rev-vdW-DF2 run on CH₃ adsorbed on the Ru/Si-terminated (110) facet of RuSi with CsCl-type structure at an Cl precoverage of 7.2 per nm², supercell area of 0.97 nm² (remark: this method missed its lab check on clean surfaces; the surface itself rearranges; the layer rearranges into a higher form than its reference, and a lower one may exist) finished: ΔE_ads (negative for stable adsorption) = -1.78 eV, ΔE_ads relative to the clean surface (positive = weaker adsorption) = 0.05 eV
RPBE//rev-vdW-DF2 run on Cu(hfac)(vtms) adsorbed on Al-terminated θ-CuAl2(001) precovered with 5.5 C2H5 per nm², 1.83 nm² cell, hfac: hexafluoroacetylacetonate, vtms: vinyltrimethylsilane, SiC5H12 (remark: the same calculation in rev-vdW-DF2 missed its lab check on clean surfaces; the surface itself rearranges; it may split as it lands) finished: ΔE_ads (negative for stable adsorption) = 0.43 eV
rev-vdW-DF2 run on CH3OH adsorbed on Rh(211) precovered with 1.7 (MeCp) per nm², 1.78 nm² cell (remark: this method missed its lab check on clean surfaces; the layer has a lower arrangement that the search missed) finished: ΔE_ads (negative for stable adsorption) = -0.80 eV
RPBE//rev-vdW-DF2 run on SiH₃N(CH₃)₂/N(CH₃)₂-covered tetragonal WSi₂(112) (Si-terminated, 4.0 N(CH₃)₂/nm²), supercell area of 1.24 nm² (remark: the same calculation in rev-vdW-DF2 missed its lab check on clean surfaces) finished: ΔE_ads (negative for stable adsorption) = 0.26 eV
HSE06-D3//r2SCAN+rVV10 run on EtOH adsorbed on Si(111), with one OH on each top Si atom, coverage 0.87 per nm², intact (remark: not checked against measurements; an idealized termination) finished: binding energy to the surface (negative if bound) = -0.83 eV
optB88-vdW//rev-vdW-DF2 run on SiH₂Cl₂ on Si-precovered (13.4 nm⁻²) Ni-terminated δ-Ni₂Si(100), b<a<c, supercell area of 1.05 nm² (remark: the same calculation in rev-vdW-DF2 missed its lab check on clean surfaces) finished: ΔE_ads (negative for stable adsorption) = -0.51 eV
r2SCAN+rVV10 run on OH on (2×2)-reconstructed InP(100) with one H per surface P dimer, molecular adsorption, coverage 0.72 nm⁻² (remark: not checked against measurements; a bond of the surface opens) finished: binding energy to the surface (negative if bound) = -2.44 eV
ωB97M-V//r2SCAN+rVV10 run on MoO2Cl2 adsorbed on fluorinated anatase TiO2(001), with 4.7 terminal F per nm², coverage 0.78 per nm², intact (remark: not checked against measurements; the real surface's reconstruction is left out) finished: binding energy to the surface (negative if bound) = -1.36 eV
RPBE//rev-vdW-DF2 run on Ru(Me-amd)2(CO)2 adsorbed on Ru(10-15) precovered with 5.9 Al per nm², 1.69 nm² cell, Me-amd: N,N'-dimethylacetamidinate (remark: the same calculation in rev-vdW-DF2 missed its lab check on clean surfaces) finished: ΔE_ads (negative for stable adsorption) = -1.04 eV
optB88-vdW//rev-vdW-DF2 run on Ir(acac)(CO)₂ adsorbed on the (211) surface of Ir precovered by Si at 2.2 per nm², 1.82 nm² cell, acac: acetylacetonate (remark: the same calculation in rev-vdW-DF2 missed its lab check on clean surfaces) finished: ΔE_ads (negative for stable adsorption) = -3.31 eV
optB88-vdW//rev-vdW-DF2 run on atomic I adsorbed on Si-terminated Mo3Si(110) precovered with 11.8 Si per nm², 1.35 nm² cell (remark: the same calculation in rev-vdW-DF2 missed its lab check on clean surfaces; the surface itself rearranges) finished: ΔE_ads (negative for stable adsorption) = -2.45 eV, ΔE_ads relative to the clean surface (positive = weaker adsorption) = 0.10 eV
rev-vdW-DF2 run on Co(iPr-dad)2 adsorbed on Co/Si-terminated CoSi(100) precovered with 14.1 Si per nm², 1.56 nm² cell, iPr-dad: 1,4-diisopropyl-1,4-diazabutadiene (remark: this method missed its lab check on clean surfaces; the surface itself rearranges) finished: ΔE_ads (negative for stable adsorption) = -1.79 eV, ΔE_ads relative to the clean surface (positive = weaker adsorption) = 0.37 eV
ωB97M-V//r2SCAN+rVV10 run on hexafluoroacetylacetone (enol form) adsorbed on clean MgO(100), molecular adsorption, coverage 0.71 nm⁻² (remark: not checked against measurements; at best metastable, as a reacted form is lower in r2SCAN+rVV10; a bond of the surface opens) finished: binding energy to the surface (negative if bound) = -1.43 eV
rev-vdW-DF2 run on SiH₂I₂ surface species on the mixed Ni–Si termination of NiSi(111) with cyclopentadienyl (Cp) preadsorbed at an areal density of 1.9 nm⁻², supercell area of 1.54 nm² (remark: this method missed its lab check on clean surfaces; an adsorbed state may be short-lived) finished: ΔE_ads (negative for stable adsorption) = -0.62 eV
rev-vdW-DF2 run on AlH2(dmap) adsorbed on Al-terminated NiAl(100), dmap: 1-dimethylamino-2-propoxide (remark: this method missed its lab check) finished: ΔE_ads (negative for stable adsorption) = -3.26 eV, formation energy referenced to solid Al and gas-phase CH₄, H₂O, NH₃ and H₂ = 0.47 eV
r2SCAN+rVV10 run on Mo(CO)₆ adsorption on fluorinated bixbyite In₂O₃(111), bridging F coverage 3.4 nm⁻², molecular adsorption, coverage 0.56 nm⁻² (remark: not checked against measurements) finished: binding energy to the surface (negative if bound) = -0.71 eV